We ran PBEsol on TcIrSi3 [Pbcn] (temperature: 300) and found that its κl,avg (300 K, isotopically pure, BTE, PBEsol) is 3.39 W/(m·K), its four-phonon scattering fraction for heat-carrying phonons at 300 K (BTE, PBEsol) is 11.0 % and its PBEsol BTE phonon MFP at 50% thermal conductivity accumulation at 300 K is 43.4 nm.